First-principles data

compound	system	method	remark	kL (300 K, defect conc. 1e17 cm⁻³) [W/mK]	lattice thermal conductivity κL (300 K, 1e18 defects/cm³) [W/mK]	κ_lat(300 K) at a defect concentration of 1×10¹⁹ cm⁻³ [W/mK]	lattice thermal conductivity κL (300 K, 1e20 defects/cm³) [W/mK]
3C-SiC	Li dopant on a C site (Li_C), charge state +3, Li relaxed off-center, resembling an interstitial–vacancy pair, free-carrier scattering neglected	HSE06 (partly with r2SCAN force constants) + T-matrix and Boltzmann transport	the same calculation in r2SCAN missed its lab check on dopants that give free carriers; the defect's scattering is probably a little low; may not be converged in the phonon mesh; from a small supercell, whose images affect the defect strongly	538	515	404	216